Calculated properties

Compound; Space group; Case; Method; Remark; Formation energy with the Fermi level at midgap [eV]; q minimizing the formation energy E_f(q) at EF = Eg/2 above the VBM [e]
cubic La2O3; Ia-3; substitutional Sb on the La site (SbLa), substitutional 8a site bonded to 6 O, mean bond length at the site 2.45 Å, atoms exchanged with the pure elemental phases; r2SCAN with HSE06 band edges; not checked against measurements; 5.80; 2